Computed values

## Al2O3 on InGaZnO4 (both amorphous), O atom (bonded to 3 Al at 1.78 to 1.84 Å; 2.4 Å from the defect's centre; 5.3 Å into the amorphous Al2O3 from the other interface) at an O vacancy (charge 0; 5.1 Å into the amorphous Al2O3 from the interface) in a stack
r²SCAN ΔSCF on HSE06 geometries results
remark: atoms' shifts narrowly missed their lab check; one small model of the interface
change in the same atom's O 1s binding energy on introducing the defect: -0.01 eV

## amorphous InGaZnO4 (cooled at 3 K/ps), O atom (of a hydroxyl; neighbours Zn at 1.90 Å (which has 4 O), Zn at 1.95 Å (4 O), Zn at 2.03 Å (5 O); H at 1.032 Å; 1.03 Å from the defect) at interstitial H (charge +1; as a hydroxyl; nearest metals Zn at 2.3 Å, Zn at 2.4 Å, Zn at 2.5 Å, Ga at 2.6 Å and In at 2.9 Å)
LAK ΔSCF on r²SCAN geometries results
remark: a learned potential made the glass; includes a lasting rearrangement of the glass; without the cell's charged background, about 0.2 eV higher per unit of positive charge
ΔEB(O 1s) with respect to the pristine-film O average: 1.15 eV

## periclase (MgO), complex formed by a Sc dopant on a Mg site and a vacant Mg site, charge -1, atom: O with 5 Mg at 1.98 to 2.05 Å, 2.2 Å from the defect
HSE06 ΔSCF on r²SCAN geometries results
remark: such values missed their lab check
ΔEB(O 1s) relative to the perfect crystal: -1.13 eV

## a-GaZnO (Ga:Zn = 1:1), O atom (neighbours Ga at 1.80 Å (which has 4 O), Zn at 1.91 Å (4 O), Zn at 1.91 Å (4 O); 3.32 Å from the defect) at an O vacancy (charge +2; the missing O was bonded to 1 Ga and 2 Zn; nearest metals Zn at 2.5 Å, Zn at 2.5 Å, Ga at 2.8 Å, Ga at 3.1 Å and Ga at 3.4 Å)
r²SCAN ΔSCF results
remark: not checked against measurements; a learned potential made the glass; includes a lasting rearrangement of the glass; without the cell's charged background, about 0.2 eV higher per unit of positive charge
ΔEB(O 1s) with respect to the pristine-film O average: -0.28 eV

## hydroxylated cubic bixbyite In2O3(111) (3.4 bridging OH/nm²), O atom (in C2H6InO3; bonded to H and O; donating an H bond to O) of the adsorbed product of the step O-InMe2* + O3 → O-InMe(CH2-OOOH)* (earlier: InMe3 binds at O-H and loses Me as CH4), coverage 0.56 per nm²
PBEsol ΔSCF on r²SCAN+rVV10 geometries results
remark: not checked against measurements; the product may have lower forms; less sure, as electrons probably drifted into a level that the hole pulls down
O 1s core-level shift (CLS) from O bonded to O in the free O3 molecule: -4.32 eV

## hexagonal La2O3(0001) hydroxylated to 10.0 OH groups/nm², surface O atom (bonded to 3 La, and to In of the adsorbate; 0.8 Å below the adsorbate-free surface's top heavy atom) beside the adsorbed product of the step O-H* + InMe3 → O-InMe2* + CH4, coverage 0.83 per nm²
r²SCAN ΔSCF on r²SCAN+rVV10 geometries results
remark: its lab check passed, but had no case like this; one of several forms of this termination; the surface is metastable, as it has a lower form; the substrate's O line converged slowly; the product may have lower forms; a little less sure, as it converged slowly
ΔBE(O 1s) vs. the substrate peak: 0.56 eV
ΔBE_final(O 1s) vs. substrate peak: 0.20 eV

## m-HfO2(001)/a-SiO2 heterostructure, O atom (bonded to 2 Si at 1.63 to 1.98 Å and 1 Hf at 2.16 Å; 2.5 Å from the defect's centre; 0.7 Å into the amorphous SiO2 from the interface) at interstitial H (charge -1; 3.1 Å into the amorphous SiO2 from the interface) in a stack
PBEsol ΔSCF on HSE06 geometries results
remark: atoms' shifts narrowly missed their lab check; one small model of the interface
change in the same atom's O 1s binding energy on introducing the defect: 0.47 eV
O 1s initial-state shift referenced to the same atom without the defect: 0.40 eV
screening part of the defect-induced O 1s core-level shift (same atom, with vs. without the defect): 0.07 eV

## a-InZnO (In:Zn = 5:1), O atom (neighbours In at 2.12 Å (which has 5 O), In at 2.13 Å (5 O), Zn at 2.21 Å (5 O), In at 2.36 Å (6 O); 2.03 Å from the defect) at an O vacancy holding one H (charge +1; as H on metal; the missing O was bonded to 4 In; nearest metals In at 2.0 Å, In at 2.3 Å, In at 2.5 Å, In at 2.9 Å and Zn at 3.4 Å)
HSE06 ΔSCF on r²SCAN geometries results
remark: not checked against measurements; a learned potential made the glass; without the cell's charged background, about 0.2 eV higher per unit of positive charge
ΔEB(O 1s) with respect to the pristine-film O average: -0.14 eV

## monoclinic HfO2(010) sandwiched between Mo(110) electrodes with 5.6 additional O atoms/nm², O atom (bonded to 2 Hf at 2.08 Å and 2 Mo at 2.27 to 2.41 Å; 2.4 Å from the defect's centre; 1.9 Å into the monoclinic HfO2(010) from the electrode's outer plane) at an O vacancy (4.3 Å into the monoclinic HfO2(010) from the electrode's outer plane) in a stack
LAK ΔSCF on r²SCAN geometries results
remark: atoms' shifts narrowly missed their lab check; one small model of the interface; a lower structure may be missing
change in the same atom's O 1s binding energy on introducing the defect: -0.02 eV

## a-In–Ga–Zn–O with cation ratio In:Ga:Zn = 3:1:1, O atom (neighbours Ga at 1.82 Å (which has 4 O), Zn at 1.97 Å (4 O), In at 2.11 Å (5 O)), defect-free, quenched sample 7
HSE06 ΔSCF on r²SCAN geometries results
remark: not checked against measurements; a learned potential made the glass
ΔEB(O 1s) with respect to the pristine-film O average: 0.17 eV

## a-In–Ga–Zn–O with cation ratio In:Ga:Zn = 2:1:3, O atom (neighbours Ga at 1.84 Å (which has 4 O), In at 2.11 Å (5 O), In at 2.17 Å (5 O); 2.37 Å from the defect) at an O vacancy holding one H (charge +1; as H on metal; the missing O was bonded to 1 In, 1 Ga and 2 Zn; nearest metals Zn at 1.8 Å, Zn at 1.9 Å, In at 2.2 Å, Ga at 2.3 Å and Zn at 3.4 Å)
LAK ΔSCF on r²SCAN geometries results
remark: not checked against measurements; a learned potential made the glass; without the cell's charged background, about 0.2 eV higher per unit of positive charge
ΔEB(O 1s) with respect to the pristine-film O average: 0.40 eV

## o-Hf0.5Zr0.5O2(100) on a-SiO2, O atom (bonded to 2 Hf at 2.05 to 2.59 Å and 2 Zr at 2.08 to 2.12 Å; 2.8 Å from the defect's centre; 2.9 Å into the orthorhombic Hf0.5Zr0.5O2 from the interface) at an O vacancy (charge 0; 4.5 Å into the orthorhombic Hf0.5Zr0.5O2 from the interface) in a stack
r²SCAN ΔSCF on HSE06 geometries results
remark: atoms' shifts narrowly missed their lab check; one small model of the interface; the alloy is an ordered stand-in
change in the same atom's O 1s binding energy on introducing the defect: -0.01 eV

## ordered Hf0.5Zr0.5O2 (space group No. 7), complex formed by a C dopant on an O site and a Mg dopant on a Hf site, polar orthorhombic phase, Hf and Zr in alternate (001) planes, charge -2, on the O site with 2 Hf at 2.04 to 2.14 Å and 1 Zr at 2.17 Å, atom: O with 1 C at 1.53 Å, 1 Mg at 2.03 Å, 1 Zr at 2.10 Å and 1 Hf at 2.73 Å, 1.5 Å from the defect
PBEsol ΔSCF on r²SCAN geometries results
remark: such values missed their lab check
O 1s binding energy shift with respect to the corresponding site in the pristine bulk: 0.61 eV
O 1s binding energy minus its site-averaged value in the defect-free lattice: 0.39 eV

## amorphous In-Ga-Zn oxide (In:Ga:Zn = 2:3:1), O atom (neighbours Ga at 1.80 Å (which has 5 O), In at 2.03 Å (6 O), In at 2.11 Å (6 O); 3.92 Å from the defect) at an O vacancy (charge 0; the missing O was bonded to 1 In, 1 Ga and 2 Zn; nearest metals Ga at 1.3 Å, Zn at 1.8 Å, Zn at 1.9 Å, In at 2.4 Å and In at 3.3 Å)
HSE06 ΔSCF on r²SCAN geometries results
remark: not checked against measurements; a learned potential made the glass
ΔEB(O 1s) with respect to the pristine-film O average: -1.08 eV

## α-cristobalite SiO2(101) with 4.9 single silanols per nm², O atom (in C6H15O6Si; bonded to 2 O) of the adsorbed product of the step O-Si(OEt)3* + O3 → O-Si(OEt)2(OCHMe-OOOH)* (earlier: Si(OEt)4 binds at O-H and loses OEt as EtOH), coverage 0.61 per nm²
HSE06 ΔSCF on r²SCAN+rVV10 geometries results
remark: not checked against measurements; the product may have lower forms; less sure, as electrons probably drifted into a level that the hole pulls down
ΔBE(O 1s) relative to the O atom bonded to 2 O atoms in O3(g): -6.37 eV

## amorphous In-Ga-Zn oxide (In:Ga:Zn = 1:1:4), O atom (neighbours Zn at 1.92 Å (which has 4 O), Zn at 1.97 Å (4 O), Zn at 2.03 Å (3 O), Zn at 2.04 Å (4 O); 3.44 Å from the defect) at an O vacancy (charge 0; the missing O was bonded to 4 Zn; nearest metals Zn at 1.6 Å, Zn at 1.9 Å, Zn at 1.9 Å, Zn at 3.0 Å and In at 3.6 Å)
HSE06 ΔSCF on r²SCAN geometries results
remark: not checked against measurements; a learned potential made the glass
ΔEB(O 1s) with respect to the pristine-film O average: 0.17 eV

## a-In–Ga–Zn–O with cation ratio In:Ga:Zn = 1:3:6, O atom (of a hydroxyl; neighbours Zn at 1.96 Å (which has 4 O), In at 2.03 Å (4 O); H at 0.993 Å; 0.99 Å from the defect) at interstitial H (charge +1; as a hydroxyl; nearest metals Zn at 2.5 Å, Ga at 2.7 Å, In at 2.8 Å, Zn at 3.0 Å and Zn at 3.1 Å)
r²SCAN ΔSCF results
remark: a learned potential made the glass; without the cell's charged background, about 0.2 eV higher per unit of positive charge
ΔEB(O 1s) with respect to the pristine-film O average: 0.88 eV

## a-GaZnO (Ga:Zn = 1:2), O atom (neighbours Ga at 1.94 Å (which has 4 O), Zn at 1.99 Å (4 O), Zn at 2.04 Å (3 O), Ga at 2.10 Å (5 O); 2.61 Å from the defect) at interstitial H (charge -1; as H on metal; nearest metals Zn at 1.6 Å, Zn at 1.7 Å, Ga at 2.5 Å, Zn at 2.9 Å and Zn at 2.9 Å)
LAK ΔSCF on r²SCAN geometries results
remark: not checked against measurements; a learned potential made the glass; usually not the lowest form at this charge; includes a lasting rearrangement of the glass; without the cell's charged background, about 0.2 eV higher per unit of positive charge
ΔEB(O 1s) with respect to the pristine-film O average: 0.29 eV

## hydroxylated m-HfO2(-111) with 2.3 terminal OH, 2.3 bridging OH and 2.3 H2O per nm², O atom (bonded to 2 H, and to Hf of the surface; donating an H bond to O) of intact adsorbed H2O, coverage 0.76 per nm²
PBEsol ΔSCF on r²SCAN+rVV10 geometries results
remark: not checked against measurements
XPS chemical shift of O 1s vs. O bonded to 2 H in H2O(g): -1.87 eV

## a-InZnO (In:Zn = 1:1), O atom (neighbours Zn at 2.03 Å (which has 4 O), In at 2.18 Å (4 O), In at 2.42 Å (5 O), In at 2.42 Å (6 O); 2.07 Å from the defect) at an O vacancy (charge +2; the missing O was bonded to 1 In and 2 Zn; nearest metals Zn at 2.0 Å, Zn at 2.1 Å, In at 2.2 Å, Zn at 3.4 Å and Zn at 3.6 Å)
LAK ΔSCF on r²SCAN geometries results
remark: not checked against measurements; a learned potential made the glass; without the cell's charged background, about 0.2 eV higher per unit of positive charge
ΔEB(O 1s) with respect to the pristine-film O average: 0.22 eV

## Si(111)-2×2 with adatoms plus rest atoms, clean, O atom (in C5H7O2; bonded to C, and to Si of the surface; one of 2 alike) of reacted acetylacetone (enol) (split into C5H7O2 (on Si) and H (on Si)), coverage 0.65 per nm²
HSE06 ΔSCF on r²SCAN+rVV10 geometries results
remark: not checked against measurements; the real surface's full reconstruction is left out; other products may be lower; less sure, as electrons probably drifted into a level that the hole pulls down
core-level shift (CLS) of O 1s with respect to O bound to C in the free acetylacetone molecule: 0.53 eV

## a-In–Ga–Zn–O with cation ratio In:Ga:Zn = 1:2:1, O atom (neighbours Ga at 1.83 Å (which has 4 O), Ga at 1.87 Å (4 O), Zn at 1.93 Å (4 O)), defect-free, quenched sample 7
LAK ΔSCF on r²SCAN geometries results
remark: not checked against measurements; a learned potential made the glass
ΔEB(O 1s) with respect to the pristine-film O average: 0.93 eV

## bare (101) surface of anatase TiO2, O atom (bonded to 2 H, and to Ti of the surface; donating 2 H bonds to O) of intact adsorbed H2O, coverage 0.86 per nm²
r²SCAN ΔSCF on r²SCAN+rVV10 geometries results
remark: not checked against measurements
XPS chemical shift of O 1s vs. O bonded to 2 H in H2O(g): -0.52 eV
O 1s binding-energy shift excluding final-state relaxation, relative to O coordinated to 2 H in gaseous H2O: 1.79 eV
final-state relaxation contribution to the O 1s chemical shift from oxygen bonded to 2 hydrogen atoms in the free H2O molecule: -2.31 eV

## W(001)/Hf0.5Zr0.5O2 (orthorhombic)/W(001) + 6.0 O/nm², O atom (bonded to 1 Al at 1.84 Å, 2 Zr at 2.12 to 2.29 Å and 1 W at 2.31 Å; bonded to the added Al; 1.4 Å outside the electrode's outer plane that the polarization points towards) at Al on W's site (0.6 Å outside the electrode's outer plane that the polarization points towards) in a stack
r²SCAN ΔSCF results
remark: atoms' shifts narrowly missed their lab check; one small model of the interface; the stack has a lower, rebuilt form
change in the same atom's O 1s binding energy on introducing the defect: -0.33 eV

## a-InGaO (In:Ga = 1:5), O atom (neighbours Ga at 1.85 Å (which has 4 O), Ga at 1.85 Å (4 O), Ga at 1.97 Å (5 O); 2.5 Å from the defect) at an O vacancy (charge 0; the missing O was bonded to 3 Ga; nearest metals Ga at 1.5 Å, Ga at 2.0 Å, Ga at 2.1 Å, In at 3.5 Å and Ga at 3.7 Å)
r²SCAN ΔSCF results
remark: not checked against measurements; a learned potential made the glass
ΔEB(O 1s) with respect to the pristine-film O average: 0.38 eV

## a-InZnO (In:Zn = 1:5), O atom (neighbours Zn at 1.94 Å (which has 4 O), Zn at 1.94 Å (4 O), In at 2.06 Å (5 O)), defect-free, quenched sample 6
r²SCAN ΔSCF results
remark: not checked against measurements; a learned potential made the glass
ΔEB(O 1s) with respect to the pristine-film O average: -0.20 eV

## model of the nitrided Ge(001)–GeO2 interface, O atom (bonded to 1 P at 1.64 Å and 1 Ge at 1.75 Å with an angle of 120°; bonded to the added P; 5.2 Å into the amorphous GeO2 from the interface) at a Ge dangling bond (backed by three O) with P in place of the Ge (charge 0; 5.1 Å into the amorphous GeO2 from the interface) in a stack
PBEsol ΔSCF on HSE06 geometries results
remark: atoms' shifts narrowly missed their lab check; one small model of the interface
O 1s chemical shift from the average binding energy in the bulk-like region of the amorphous GeO2 in the absence of the defect: 0.06 eV
initial-state part of ΔEB(O 1s) w.r.t. the mean EB of interior sites in amorphous GeO2 with the defect absent: -0.01 eV
final-state relaxation component of the oxygen 1s photoemission shift from the average line inside the amorphous GeO2 before the defect is introduced: 0.07 eV

## amorphous In-Zn oxide (In:Zn = 1:2), O atom (neighbours Zn at 2.03 Å (which has 4 O), In at 2.09 Å (4 O), In at 2.11 Å (5 O); 2.53 Å from the defect) at an O vacancy holding one H (charge +1; as H on metal; the missing O was bonded to 2 In and 1 Zn; nearest metals Zn at 1.8 Å, In at 2.0 Å, In at 2.3 Å, In at 3.2 Å and Zn at 3.5 Å)
r²SCAN ΔSCF results
remark: not checked against measurements; a learned potential made the glass; without the cell's charged background, about 0.2 eV higher per unit of positive charge
ΔEB(O 1s) with respect to the pristine-film O average: 0.35 eV

## a-In–Ga–Zn–O with cation ratio In:Ga:Zn = 3:1:2, O atom (neighbours In at 2.05 Å (which has 5 O), In at 2.09 Å (6 O), In at 2.13 Å (6 O); 2.41 Å from the defect) at interstitial H (charge -1; as H on metal; nearest metals Zn at 1.7 Å, In at 1.9 Å, In at 2.2 Å, In at 2.8 Å and In at 3.2 Å)
HSE06 ΔSCF on r²SCAN geometries results
remark: not checked against measurements; a learned potential made the glass; usually not the lowest form at this charge; without the cell's charged background, about 0.2 eV higher per unit of positive charge
ΔEB(O 1s) with respect to the pristine-film O average: -0.53 eV

## a-In–Ga–Zn–O with cation ratio In:Ga:Zn = 1:4:1, hydroxyl's O at interstitial H (charge -1; with two electrons trapped on metals)
r²SCAN ΔSCF results
remark: a learned potential made the glass; without the cell's charged background, about 0.2 eV higher per unit of positive charge; some sites may ionize in a larger cell; some sites aren't minima in HSE06; most sites include a lasting rearrangement of the glass; most sites are probably less stable than at charge +1
O 1s BE shift vs. the defect-free film's O mean (average of the 4 sites with 1 In, 1 Ga, and 1 Zn nearest neighbors): 0.97 eV

## zircon-type ZrSiO4, complex formed by a P dopant on a Si site and a vacant Zr site, charge -3, atom: O with 1 Si at 1.59 Å and 1 Zr at 2.06 Å, 2.2 Å from the defect
HSE06 ΔSCF on r²SCAN geometries results
remark: such values missed their lab check
ΔEB(O 1s) relative to the perfect crystal: -2.06 eV

## a-GaZnO (Ga:Zn = 1:5), O atom (neighbours Zn at 1.98 Å (which has 4 O), Zn at 1.98 Å (4 O), Zn at 2.00 Å (4 O), Zn at 2.04 Å (4 O); 2.73 Å from the defect) at an O vacancy holding one H (charge +1; as H on metal; the missing O was bonded to 5 Zn; nearest metals Zn at 1.9 Å, Zn at 2.3 Å, Zn at 2.3 Å, Zn at 2.4 Å and Zn at 2.7 Å)
LAK ΔSCF on r²SCAN geometries results
remark: not checked against measurements; a learned potential made the glass; without the cell's charged background, about 0.2 eV higher per unit of positive charge
ΔEB(O 1s) with respect to the pristine-film O average: 0.23 eV